Calculated properties

With hybrid DFT (HSE06), we obtain for tetragonal SrAl2S4 in I422 a calculated minimum direct energy gap of 5.02 eV.
With hybrid DFT (HSE06), we obtain for Zn4In3Al5Se16 in P-4 a calculated minimum direct energy gap of 2.63 eV.
With hybrid DFT (HSE06), we obtain for monoclinic KLaSiS4 in P21 a calculated minimum direct energy gap of 3.69 eV.
With hybrid DFT (HSE06), we obtain for trigonal MgSnI4 in P-3m1 a calculated minimum direct energy gap of 2.62 eV.
Calculations on RbAsO3 in R-3 with r2SCAN+rVV10 yield a calculated minimum direct energy gap of 4.03 eV.
With hybrid DFT (HSE06), we obtain for triclinic K4SnO4 in P-1 a calculated minimum direct energy gap of 4.07 eV.
Calculations on monoclinic CrMoO6 in C2 with hybrid DFT (HSE06) yield a calculated minimum direct energy gap of 3.59 eV.
With hybrid DFT (HSE06), we obtain for Sr3SnSe4 in R-3m a calculated minimum direct energy gap of 2.07 eV.